Simulation summary

Within hybrid DFT (HSE06), CrMnN2F2 in Cmm2 (2 + 2 superlattice) is found to have a maximum local spin moment of 3.866 μB.